{"compound": "Cs2GeBr6", "space_group": "Fm-3m, #225", "method": "r²SCAN", "electron effective mass [electron masses]": 0.44}